Calculated properties

At the RPBE//r2SCAN+rVV10 level, the reaction Ti* + 4 F* + 4 Al(CH3)3(g) → Ti vacancy + Ti(CH3)4(g) + 4 AlF(CH3)2(g) at a top Ti atom (originally bonded to 4 O and 2 F) on fluorinated anatase TiO2(101), with 10.3 F per nm² (1.16 nm² cell) (remark: r2SCAN+rVV10 missed its lab check on which materials etch) shows an overall reaction energy per atom removed of 2.14 eV.
According to HSE06-D3(BJ)//r2SCAN+rVV10, the reaction Hf* + 4 F* + 3 Hacac(g) → Hf vacancy + HfF(acac)3(g) + 3 HF(g) at a top Hf atom (originally bonded to 6 F) on HfF4(100) (1.52 nm² cell) (remark: r2SCAN+rVV10 missed its lab check on which materials etch) has an overall reaction energy per atom removed of 2.99 eV.